bare (100) face of TiN, reaction CH3O3S* + H2 → MeSO3H + H* at a full inhibitor layer of methanesulfonic acid (bound by MeSO3H → CH3SO3* + ½ H2; 5.6 per nm²), 1.78 nm² surface unit cell, gas-phase pressure of 10 Pa by transition-state theory on rev-vdW-DF2//r2SCAN+rVV10 (remark: r2SCAN+rVV10 missed its lab check on layers' densities and losses) → Arrhenius activation energy of the reaction from the adsorbed state (250 °C) 2.60 eV, log10 of the rate constant of the reaction from the adsorbed state in s⁻¹ (250 °C) -14.7, log10 of the reverse rate constant in s⁻¹ (250 °C) 9.1, Arrhenius activation energy of desorption of the gaseous product (250 °C) 0.91 eV, log10 of the rate constant of desorption of the gaseous product in s⁻¹ (250 °C) 11.1, log10 of the reaction probability per collision (250 °C) -27.5
clean ruthenium (0001) surface, reaction HfCl4 → HfCl3* + Cl* at a full inhibitor layer of benzenethiol (bound by PhSH → C6H5S* + ½ H2; 1.9 per nm²), less one molecule per cell,, 1.57 nm² surface unit cell, gas-phase pressure of 10 Pa by transition-state theory on optB88-vdW//r2SCAN+rVV10 (remark: not checked against measurements; with estimated vibrations) → Arrhenius activation energy of the reaction from the adsorbed state (250 °C) 0.38 eV, log10 of the rate constant of the reaction from the adsorbed state in s⁻¹ (250 °C) 9.5, log10 of the reverse rate constant in s⁻¹ (250 °C) 11.4, log10 of the forward rate per site in s⁻¹, ignoring the reverse reaction (250 °C) 4.1
amorphous HfO2 surface with an OH density of 6.7 nm⁻², reaction [C4H9S]* + ZnEt2 → Et* + [C4H9S]ZnEt (ZnEt2 = diethylzinc) at a full inhibitor layer of butanethiol (bound by BuSH + OH* → C4H9S* + H2O; 3.3 per nm²), less one molecule per cell,, 1.19 nm² surface unit cell, gas-phase pressure of 10 Pa by transition-state theory on rev-vdW-DF2//r2SCAN+rVV10 (remark: not checked against measurements; one patch of a glass that a learned potential made; the product can fall back, so it assumes a further step that takes 1 s; with estimated vibrations) → log10 of the net rate per site in s⁻¹, ignoring competing reactions (150 °C) -15.9, log10 of the net rate per site in s⁻¹, ignoring competing reactions (250 °C) -12.0, log10 of the net rate per site in s⁻¹, ignoring competing reactions (350 °C) -9.3
alpha-cristobalite SiO2(101) with 4.9 surface Si-H sites/nm², reaction Si-H* + Mo(PhEt)2 → Si-Mo(PhEt)(PhEt·H)* (Mo(PhEt)2 = bis(ethylbenzene)molybdenum), 1.63 nm² surface unit cell, gas-phase pressure of 10 Pa by transition-state theory on optB88-vdW//r2SCAN+rVV10 (remark: r2SCAN+rVV10 missed its lab check on sticking probabilities; a lower path may exist; the path runs on past a lower product; the saddle may be that of another motion; with estimated vibrations) → log10 of the reverse rate constant in s⁻¹ (250 °C) 9.6